Simulation summary

According to r²SCAN, Nb6ON5 (space group I4/mmm, tetragonal) has a density of states within about 0.4 eV of the Fermi energy of 0.548 states/eV per atom. According to r²SCAN, MnRhAsO (space group Pmmn, orthorhombic) (↑↓↑↓ spin order) has a density of states within about 0.4 eV of the Fermi energy of 0.228 states/eV per atom, a largest atomic spin magnetic moment of 4.201 μB and an energy relative to the ferromagnetically initialized state of -60.29 meV per Mn atom. According to GGA-PBEsol, Np2Te5 (space group P4_2/nmc, tetragonal) ([110] axis strained uniaxially by +1.5%) has a density of states within about 0.4 eV of the Fermi energy of 1.973 states/eV per atom, a degree of spin polarisation around EF of 87.25 %, an energy difference ΔE with respect to the unstrained lattice of 0.907 meV atom⁻¹ and a stress along the uniaxial loading direction (positive for tension) of 0.755 GPa. At the HSE level, Pd6AuCu2Sn3 (space group Pmmm) (-2.25% biaxial strain in the (010) plane, other dimensions held) shows a density of states within about 0.4 eV of the Fermi energy of 0.351 states/eV per atom, an energy difference ΔE with respect to the unstrained lattice of 17.34 meV atom⁻¹ and a mean in-plane stress σ∥ (positive = tensile) of -8.200 GPa. According to AM05, LaAu3O4 (space group Pm-3n) has a density of states within about 0.4 eV of the Fermi energy of 0.308 states/eV per atom. According to r2SCAN+SOC, WRu6Si5 (space group Cmmm, orthorhombic) has a density of states within about 0.4 eV of the Fermi energy of 0.636 states/eV per atom. According to r²SCAN, NbWAl6 (space group Cmmm, orthorhombic) has a density of states within about 0.4 eV of the Fermi energy of 0.326 states/eV per atom. According to GGA-PBEsol, MgMnRu4Ga2 (space group P4/mmm, tetragonal) (P4/mmm configuration, 33% heteroatomic pairs) has a density of states within about 0.4 eV of the Fermi energy of 0.882 states/eV per atom, a degree of spin polarisation around EF of 16.52 %, a largest atomic spin magnetic moment of 2.552 μB and an energy relative to the P4/mmm ordering with 100% unlike pairs of 44.35 meV atom⁻¹. At the r2SCAN+rVV10 level, Zr2Nb2Cr6CoNi (space group P2/m, monoclinic) (lattice parameters set to Ta2Nb2Cr6CoNi values) shows a density of states within about 0.4 eV of the Fermi energy of 1.147 states/eV per atom. According to BEEF-vdW, lanthanum chromate(V) (space group I4_1/a, tetragonal) has a density of states within about 0.4 eV of the Fermi energy of 0.374 states/eV per atom, a degree of spin polarisation around EF of 98.24 % and a largest atomic spin magnetic moment of 0.921 μB. At the vdW-DF2 level, V12Mo2SiGe (space group Fm-3, cubic) shows a density of states within about 0.4 eV of the Fermi energy of 1.093 states/eV per atom. According to r2SCAN+SOC, Ba2SrY3Ag3Ga3 (space group Imm2, orthorhombic) has a density of states within about 0.4 eV of the Fermi energy of 0.648 states/eV per atom. According to optPBE-vdW, Ti2NbNi3Cu3Al3 (space group Imm2, orthorhombic) (pressurized to 20 GPa) has a density of states within about 0.4 eV of the Fermi energy of 0.343 states/eV per atom. According to GGA-PBEsol, Pd2Pt7AuAg (space group Cm, monoclinic) ((010) biaxial strain, ε = -0.5%) has a density of states within about 0.4 eV of the Fermi energy of 1.292 states/eV per atom, an energy difference ΔE with respect to the unstrained lattice of 0.383 meV atom⁻¹ and a mean in-plane stress σ∥ (positive = tensile) of -0.886 GPa. At the GGA-PBEsol level, Ti6MoCu (space group I4/mmm, tetragonal) (remark: doubtful: it relaxed to a cell whose proportions differ from the given one's by over 8%) shows a density of states within about 0.4 eV of the Fermi energy of 1.240 states/eV per atom. According to optPBE-vdW, RuIrNi4Al2C (space group P4/mmm, tetragonal) ([110] axis strained uniaxially by +3.6%) has a density of states within about 0.4 eV of the Fermi energy of 0.615 states/eV per atom. At the LDA level, VSn2S4Se2 (space group Cm, monoclinic) (non-spin-polarized) shows a density of states within about 0.4 eV of the Fermi energy of 0.493 states/eV per atom. According to HISS, Mn4Rh4CoIr3Si4 (space group P-43m, cubic) has a density of states within about 0.4 eV of the Fermi energy of 0.145 states/eV per atom, a degree of spin polarisation around EF of 80.45 % and a largest atomic spin magnetic moment of 4.090 μB. According to MS-PBEl, CoAuCu2In8 (space group I4/mmm, tetragonal) has a density of states within about 0.4 eV of the Fermi energy of 0.458 states/eV per atom. According to r2SCAN+D3(BJ), BiSb3Se3 (space group R-3m, rhombohedral) has a density of states within about 0.4 eV of the Fermi energy of 0.084 states/eV per atom. At the AM05 level, Ni2Pd4Cu3In3 (space group P3m1, trigonal) (pressurized to 6 GPa) (remark: doubtful: the average over energy may be far from the value at the Fermi level itself, and can even change the other way) shows a density of states within about 0.4 eV of the Fermi energy of 0.549 states/eV per atom. According to SCAN, Hf2TiVO8 (space group Pmm2) (at 1.5 GPa) has a density of states within about 0.4 eV of the Fermi energy of 0.122 states/eV per atom, a degree of spin polarisation around EF of 99.30 % and a largest atomic spin magnetic moment of 1.026 μB. According to LDA, TiWS2Se2 (space group P-3m1, trigonal) has a density of states within about 0.4 eV of the Fermi energy of 0.307 states/eV per atom. According to r²SCAN, HfCoGe (space group Pnma) (-1.2% biaxial strain in the (001) plane) (remark: doubtful: the average over energy may be far from the value at the Fermi level itself, and can even change the other way) has a density of states within about 0.4 eV of the Fermi energy of 0.655 states/eV per atom.